Simulation summary

[B2GP-PLYP-D3(BJ)//ωB97X-D3(BJ)] As⁺ + CF3 + 2e⁻ product channel in the electron ionization of gas-phase As(CF3) (remark: not checked against measurements; an atom's spin-orbit lowering may be too small): 0 K thermochemical limit for the reaction = 11.94 eV
[ωB97M-V//ωB97X-D3(BJ)] gas-phase dissociative ionization e⁻ + NEt2 → CH3CHNCH2CH3⁺ + H + 2 e⁻, parent molecule: diethylaminyl radical (remark: not checked against measurements): 0 K thermochemical limit for the reaction = 9.81 eV
[ωB97M-V//ωB97X-D3(BJ)] gas-phase dipolar dissociation e⁻ + Ni(CO)3(PH3) → Ni(CO)3⁻ + PH3⁺ + e⁻ (remark: not checked against measurements): 0 K thermochemical limit for the reaction = 9.81 eV
[CCSD(T)//ωB97X-D3(BJ)] dissociation of an isolated HCOCl molecule into ClCO and H⁻ upon capture of a free electron (remark: not checked against measurements): 0 K thermochemical limit for the reaction = 3.14 eV
[CCSD(T)//ωB97X-D3(BJ)] the gas-phase dissociative ionization e⁻ + AcOEt → OEt⁺ (rearranged) + CH3CO + 2 e⁻, parent molecule: ethyl acetate: 0 K thermochemical limit for the reaction = 10.56 eV
[ωB97M-V//ωB97X-D3(BJ)] gas-phase dissociative ionization e⁻ + SnCl4(NHMe2) → SnCl3(NHMe2) + Cl⁺ + 2 e⁻ (remark: not checked against measurements): 0 K thermochemical limit for the reaction = 16.37 eV
[CCSD(T)//ωB97X-D3(BJ)] gas-phase dissociative ionization e⁻ + PH(tBu) → P(tBu)⁺ (rearranged) + H + 2 e⁻ (remark: not checked against measurements): 0 K thermochemical limit for the reaction = 10.56 eV
[PBE0-D3(BJ)//ωB97X-D3(BJ)] gas-phase electron-impact dissociative ionization e + Ga(OH)2 → Ga(OH)⁺ + OH + 2e (remark: not checked against measurements): 0 K thermochemical limit for the reaction = 11.63 eV